According to PBEsol, the (010) surface of Al₂N₃Ti in Pmmn, No. 59 (8.2 Å slab) has an E_vac − E_F of 3.04 eV.